Simulation summary

r2SCAN gives interstitial H in amorphous In-Sn oxide (In:Sn = 9:1) (charge +1, as a hydroxyl whose O is bonded to In at 2.23 Å, In at 2.27 Å, In at 2.39 Å, with the next O 1.77 Å from H) (remark: a learned potential made the glass; this method's wavenumbers just missed their lab check) an O-H stretching frequency in the harmonic approximation of 3212 1/cm, a r(O–H) of 0.991 angstrom and a QTAIM charge of H of 0.62 e. r2SCAN predicts that H at an interstitial site in amorphous In-Zn oxide (In:Zn = 1:2 at. ratio) (-1 charge state, OH with O bonded to Zn×2 (1.92/2.04 Å) and In (2.35 Å), d(H···O) = 1.74 Å to the next O) (remark: a learned potential made the glass; this method's wavenumbers just missed their lab check) has an O-H stretching frequency in the harmonic approximation of 3062 1/cm, a r(O–H) of 1.000 angstrom and a QTAIM charge of H of 0.62 e.